DFT results

Compound & Symmetry & System & Method & Remark & Result \\
\hline
dried a-SiO$_2$ with strained, exposed Si atoms and 1.4 free OH groups per nm² & - & surface Si atom (bonded to 4 O, and to N of the adsorbate; 1.5 Å below the adsorbate-free surface's top heavy atom) beside intact adsorbed SiMe3(NMe2), coverage 0.69 per nm² & PBEsol ΔSCF on r2SCAN+rVV10 geometries & its lab check passed, but had no case like this; one small patch, and a learned potential made the glass; the surface is metastable, as it has a lower form & Si 2p3/2 binding energy (referenced to the vacuum level of the adsorbate-free surface, calibrated to one measured line) 108.72 eV; Si 2p3/2 BE shift from the substrate signal 0.15 eV \\
gaseous Mg(EtCp)2⁻ & - & doublet, anion of: bis(ethylcyclopentadienyl)magnesium & ωB97X-D3(BJ) & the ion is at best metastable & shortest Mg–C bond length (central atom to ligand) 2.446 Å; longest Mg(center)–C(ligand) distance 2.813 Å; EtCp-Mg-EtCp angle 142 degrees \\
GaAs (F-43m) with S on 3.7% of the As sites (8.1×10²⁰ cm⁻³) & - & periodic array of neutral dopants, at the undoped r2SCAN lattice, no spin-orbit coupling & r2SCAN & not checked against measurements & doped-to-undoped band velocity ratio at the Fermi surface, corrected for supercell band folding 0.90; unfolded spectral weight at the Fermi wave vector k$_F$ 83 %; S-derived fraction of the band at the Fermi level E$_F$ 6.3 %; host band weight on the substitution site before doping (at the Fermi surface) 1.4 % \\
beta-gallium(III) oxide & C2/m, no. 12 & W atom occupying a Ga lattice site, octahedral Ga site, charge +3, no free-carrier scattering, 1e20 defects/cm³, averaged over directions & HSE06 (partly with r2SCAN force constants) + T-matrix and Boltzmann transport & the same calculation in r2SCAN missed its lab check on dopants that give free carriers; the change in the bonds probably reaches beyond the atoms calculated & LTC at 300 K with the defect modelled solely by its mass difference ΔM 13.9 W/m-K \\
InGaZnO4 & P2/m & Ga on Zn's site next to interstitial O, Ga and Zn ordered in rows, charge 0, spin 1/2, about C1 symmetry, nucleus: Ga with 5 O at 1.88 to 1.92 Å, part of the defect, 1.88 Å from the atom with the most spin & PBEsol on HSE06 geometries & this charge is never the stable one & nuclear quadrupole coupling constant (NQCC) of gallium-69 23.1 MHz; spin-up minus spin-down electron count in the atom's Voronoi cell -0.004 electrons \\
polar o-phase (Pca21) HfO$_2$ (011) film with 8 layers of metal ions and vacuum on both sides & - & polar axis c, at -1.5% biaxial strain, with 1 × (OH⁻ added on the positive face and H⁺ added on the negative face) per 36 Å² cell & r2SCAN+rVV10 & not checked against measurements & vertical distance from cation layer 1 to cation layer 2, counted from the surface with positive bound charge 1.421 Å; vertical distance from cation layer 2 to cation layer 3, counted from the surface with positive bound charge 1.982 Å; vertical distance from cation layer 3 to cation layer 4, counted from the surface with positive bound charge 1.753 Å; vertical distance from cation layer 4 to cation layer 5, counted from the surface with positive bound charge 1.838 Å; vertical distance from cation layer 5 to cation layer 6, counted from the surface with positive bound charge 1.770 Å; vertical distance from cation layer 6 to cation layer 7, counted from the surface with positive bound charge 1.873 Å \\
amorphous In-Ga-Zn oxide (In:Ga:Zn = 3:2:1) & - & O atom (bonded to 3 In and 1 Ga; 3.94 Å from the defect) at an O vacancy holding one H (charge +1; as H on metal; the missing O was bonded to 3 In and 1 Ga; nearest metals Ga at 2.1 Å, In at 2.2 Å, In at 2.3 Å, In at 2.6 Å and Zn at 3.6 Å) & r2SCAN & not checked against measurements; a learned potential made the glass; without the cell's charged background, about 0.2 eV higher per unit of positive charge; with the core hole its sign may differ & initial-state chemical shift of the O 1s binding energy from its mean in the defect-free film 0.35 eV; initial-state chemical shift of the O 1s XPS binding energy from the same atom's defect-free value 0.15 eV \\
amorphous In-Ga-Zn-O (In:Ga:Zn = 3:1:2) & - & In atom (bonded to 6 O; 3.80 Å from the defect) at an O vacancy holding two H (charge +2; as one H on metal and a hydroxyl; the missing O was bonded to 2 In, 1 Ga and 1 Zn; nearest metals In at 2.0 Å, In at 2.2 Å, Ga at 2.2 Å, Zn at 2.9 Å and Ga at 3.4 Å) & LAK on r2SCAN geometries & such values missed their lab check, which had only other elements; a learned potential made the glass; the sign means little, as η is near 1 & QCC C_Q for In-115 376 MHz \\
amorphous Si$_3$N$_4$ bearing 4.3 NH$_2$ groups and 4.3 NH groups per square nanometer & - & N atom (bonded to 2 C and Sn, and to Si of the surface) of intact adsorbed Sn(NMe2)4, coverage 0.86 per nm² & HSE06 ΔSCF on r2SCAN+rVV10 geometries & not checked against measurements; one small patch, and a learned potential made the glass; the surface is metastable, as it has a lower form; partly dissociated, with a bond stretched by over 18%; a bond of the surface opens & XPS chemical shift of N 1s relative to nitrogen bonded to 2 C and Sn in gaseous tetrakis(dimethylamino)tin 0.26 eV \\
individual Ta atom on a free-standing 1H-WS$_2$ membrane with a single-atom W vacancy & - & - & RPBE on r2SCAN+rVV10 geometries & the same calculation in r2SCAN+rVV10 missed its lab check & maximum binding energy over all sites, relative to the free atom (positive = bound) 14.19 eV; energy at the global minimum site vs. adatom on the pristine sheet -12.65 eV \\
aqueous oxidation of the Si-Si bond of Si(SiH3)(PH2)(OH)-SiH3 (a cluster model of silicon with phosphorus) by H2O2 & - & 3 further explicit waters, etchant at 1 mol/L, multistep oxidation & PBE0-D3(BJ)/SMD//B3LYP-D4 & this method missed its lab check & free energy of the pre-reaction complex with respect to the isolated reactants at 25 °C 20.6 kJ mol⁻¹; ΔG(separated reactants → TS1) for Si-O formation with 2 H transfers at 25 °C 110.5 kJ mol⁻¹; Gibbs free energy of the intermediate (adduct) relative to the separated reactants at 25 °C 76.8 kJ mol⁻¹; G(TS2) − G(separated reactants) at 25 °C (TS2: Si–O formation, Si–Si and O–O cleavage, 2 H transfers) 84.3 kJ mol⁻¹; product-complex free energy at 25 °C, referenced to the free reactants -487.1 kJ mol⁻¹ \\
TiI$_2$(ads) → TiI(ads) + I(ads) on C54-TiSi$_2$(131) (Si/Ti termination, a < b < c) & - & - & harmonic transition-state theory on rev-vdW-DF2 & this method missed its lab check on barriers & log10 of the forward rate coefficient in s⁻¹ at 200 °C 4.4; log10 of the forward rate coefficient in s⁻¹ at 300 °C 5.8; log10 of the forward rate coefficient in s⁻¹ at 400 °C 6.8; lg(k$_{rev}$/s⁻¹) at 300 °C, site-normalised, unit coverages 11.4 \\
surface reaction cyclo[CCCHCHCHCH]* → cyclo[CCCCHCHCH]* + H* over the Al-terminated (100) plane of RuAl & - & - & RPBE//rev-vdW-DF2 & not checked against measurements & reaction energy E$_{rxn}$, non-interacting separate adsorbates 0.93 eV \\
the gas-phase reaction TaF4(OiPr) → TaHF4 + Me2CO & - & - & r2SCAN-D4//ωB97M-V & not checked against measurements; the saddle lies below the separated products & single-step barrier height in enthalpy at 298 K 155.4 kJ mol⁻¹ \\
the reaction RuO(Me-amd)* → Ru(Me-amd)* + O* on Ru(10-11) & - & Me-amd: N,N'-dimethylacetamidinate & rev-vdW-DF2 & - & Ru-O bond length in the transition state (breaking bond) 2.62 Å; modulus of the imaginary harmonic frequency of the transition structure on a rigid slab 132 cm^-1; q$_{Bader}$(ads) at the TS -1.34 e; ZPE correction to E$_a$,fwd -0.02 eV \\
reaction SiH$_3$N(CH$_3$)$_2$* → N(CH$_3$)$_2$* + SiH$_3$* on Ru/Si-terminated CsCl-type RuSi(110) & - & - & r2SCAN+rVV10//rev-vdW-DF2 & the same calculation in rev-vdW-DF2 missed its lab check; the saddle has no imaginary mode on a rigid slab; it probably has a faster way to split & activation energy from the adsorbed reactant 1.15 eV; transition-state energy relative to the gas-phase reactant -1.18 eV \\
gas-phase dissociative ionization e⁻ + SnCl4(NCMe) → SnCl3(NCMe) + Cl⁺ + 2 e⁻ & - & NCMe: acetonitrile & B2GP-PLYP-D3(BJ)//ωB97X-D3(BJ) & not checked against measurements & thermochemical threshold at 0 K 16.29 eV \\
W (tungsten) & Im-3m, no. 229 & in shear on (112) along [-1-11], other stresses relaxed & r2SCAN & - & strain perpendicular to the slip plane at a shear strain of 1.4% 0.0 %; strain perpendicular to the slip plane at a shear strain of 3.5% 0.0 %; strain perpendicular to the slip plane at a shear strain of 7% 0.2 %; strain perpendicular to the slip plane at a shear strain of 10.5% 0.5 %; strain perpendicular to the slip plane at a shear strain of 14% 0.9 %; strain perpendicular to the slip plane at a shear strain of 17.5% 1.5 % \\
oxygen vacancy in amorphous In–Ga–O (In:Ga = 3:1) & - & Fermi level at the conduction band minimum, against ½O2 & r2SCAN & a learned potential made the glass; not checked against measurements & standard deviation over samples of the minimum E$_{form}$ plus long-range migration barrier, charge state +2 0.19 eV \\
amorphous In-Ga-Zn-O (In:Ga:Zn = 1:3:2) & - & O atom (of a hydroxyl; neighbours Ga at 1.90 Å (which has 4 O), Zn at 2.00 Å (4 O); H at 0.975 Å; 0.97 Å from the defect) at an O vacancy holding two H (charge +2; as one H on metal and a hydroxyl; the missing O was bonded to 2 Ga and 1 Zn; nearest metals Ga at 1.9 Å, Ga at 2.0 Å, Zn at 2.9 Å, Ga at 3.3 Å and Ga at 3.3 Å) & LAK on r2SCAN geometries & such values missed their lab check; a learned potential made the glass; the sign means little, as η is near 1 & nuclear quadrupole coupling constant C_Q of ¹⁷O 6.52 MHz; electric-field-gradient (EFG) asymmetry η 0.91 \\
inward diffusion of H at the Cu(100) surface & - & 1.7 H atoms/nm², from its most stable site on the surface to that up to 2.15 Å deep & RPBE on rescaled rev-vdW-DF2 geometries & - & overall activation barrier E$_a$ (not ZPE-corrected) 0.95 eV \\
the reaction SiFI* → SiI* + F* on Si-terminated NbSi2(10-12) & - & - & harmonic transition-state theory on rev-vdW-DF2 & this method missed its lab check on barriers; the surface itself rearranges & log10 of the forward rate coefficient in s⁻¹ at 200 °C 7.9; log10 of the forward rate coefficient in s⁻¹ at 300 °C 8.6; log10 of the forward rate coefficient in s⁻¹ at 400 °C 9.2 \\
Al$_3$Sc (scandium trialuminide) & Pm-3m, no. 221 & L12 structure, in tension along [111], other stresses relaxed & RPBE & not checked against measurements & engineering strain corresponding to the ideal tensile strength 27.5 % \\
amorphous In-Ga-Zn-O (In:Ga:Zn = 1:2:1) & - & Ga atom (bonded to 4 O; to 5 O without the defect; 2.13 Å from the defect) at an O vacancy holding one H (charge +1; as H on metal; the missing O was bonded to 1 In, 2 Ga and 1 Zn; nearest metals Ga at 1.8 Å, Ga at 2.1 Å, In at 2.2 Å, Zn at 2.4 Å and Zn at 3.6 Å) & LAK on r2SCAN geometries & such values missed their lab check; a learned potential made the glass & ⁷¹Ga quadrupole coupling constant (C_Q) 22.2 MHz \\
amorphous In-Ga-Zn-O (In:Ga:Zn = 10:1:1) & - & O atom (bonded to 2 In and 1 Ga at 1.92 to 2.23 Å), defect-free, quenched sample 3 & r2SCAN & such values missed their lab check; a learned potential made the glass & nuclear quadrupole coupling constant C_Q of ¹⁷O 5.10 MHz; electric-field-gradient (EFG) asymmetry η 0.54 \\
amorphous In-Ga-Zn-O (In:Ga:Zn = 2:1:2) & - & In atom (bonded to 5 O at 2.09 to 2.20 Å), defect-free, quenched sample 3 & r2SCAN & such values missed their lab check, which had only other elements; a learned potential made the glass & QCC C_Q for In-115 121 MHz; electric-field-gradient (EFG) asymmetry η 0.88 \\
silicon-doped HfO$_2$, antipolar orthorhombic phase (Pbca), dopant concentration 6.25% of cation sites & - & stress-free, one quasi-random Hf30Si2O64 cell & r2SCAN & not checked against measurements & minimum pseudocubic lattice parameter 4.989 Å; pseudocubic lattice parameter b$_{pc}$, with a$_{pc}$ ≤ b$_{pc}$ ≤ c$_{pc}$ 5.059 Å; largest pseudocubic lattice parameter 5.189 Å \\
gas-phase reaction CH3CH2CCH → CH2CCH + CH3 & - & - & ωB97M-V//PBE0-D3(BJ) & - & reaction enthalpy at 298 K 329.0 kJ mol⁻¹ \\
aqueous cleavage of the Si-H bond of Si(SiH3)(CH3)(OH)-H (a cluster model of silicon with carbon) by HF & - & 3 further explicit waters, etchant at 1 mol/L, associative path & B3LYP-D4/C-PCM & this method missed its lab check & free energy rise between the two structures that determine the ωB97M-V barrier (25 °C) 82.8 kJ mol⁻¹ \\
sapphire (aluminum oxide) & - & O self-interstitial, charge +1, spin 1/2, about C1 symmetry, nucleus: O with 4 Al at 1.85 to 2.06 Å, 2.2 Å from the atom with the most spin & r2SCAN on HSE06 geometries & in a test radical the isotropic part was over 25% off the all-electron value & Fermi contact hyperfine coupling a$_{iso}$ of ¹⁷O -34.0 MHz; electron–nuclear dipolar coupling constant T for ¹⁷O (A∥ = A$_{iso}$ + 2T) -26.8 MHz \\
amorphous In-Zn oxide (In:Zn = 1:3) & - & Zn atom (bonded to 4 O; 3.65 Å from the defect) at interstitial H (charge +1; as a hydroxyl; nearest metals Zn at 2.5 Å, Zn at 2.5 Å, Zn at 2.5 Å, Zn at 2.6 Å and Zn at 2.7 Å) & r2SCAN & such values missed their lab check; a learned potential made the glass & ⁶⁷Zn quadrupolar coupling constant C_Q -12.8 MHz; electric-field-gradient (EFG) asymmetry η 0.84 \\
H$_2$O(a) + Br(a) → HBr(a) + OH(a) on tetragonal MoSi$_2$(112) (Si-terminated) & - & - & harmonic transition-state theory on RPBE//rev-vdW-DF2 & a lower minimum lies just before the saddle & log₁₀(k$_1$/s⁻¹), forward step, per site with θ = 1 for each adsorbed reactant, T = 200 °C 9.0; log₁₀(k$_1$/s⁻¹), forward step, per site with θ = 1 for each adsorbed reactant, T = 300 °C 9.4; log₁₀(k$_1$/s⁻¹), forward step, per site with θ = 1 for each adsorbed reactant, T = 400 °C 9.7 \\